DFT results

hexagonal Ti₃Mn₃Sn₂ in P6̄m2, +1% uniaxial deformation along [0001] by SCAN (remark: doubtful) → net spin moment 0.80 μ_B/atom